Computed values

compound & space group & method & remark & enthalpy of mixing ΔH$_{mix}$ from the Cm end members Ga$_2$AsI and Al$_2$AsI [meV atom⁻¹] \\
\hline
Al$_2$Ga$_4$As$_3$I$_3$ & Cm & rVV10 & doubtful: the cell and its end members may not have kept one structure & -2.820 \\
Al5GaAs3I3 & Cm & rVV10 & doubtful: the cell and its end members may not have kept one structure & 0.069 \\